Simulation summary

Q: What does r2SCAN give for Zn3MnS4 [I-42m]?
A: The ΔH$_{f}$ is -1.00 eV per atom.